Simulation summary

formula, space group, functional, theoretical smallest direct gap [eV], hole mass (harmonic mean over directions) [m_e]
Li2ZnSiS4, I-42m, hybrid DFT (HSE06), 4.119, 1.160